Computed values

Ba2Ce(CO3)3F in P21/m was studied in r2SCAN+U, where its opposite-spin valence band edge below the VBM equals 1.72 eV and its E_CBM(opposite spin) − E_CBM equals 0.88 eV.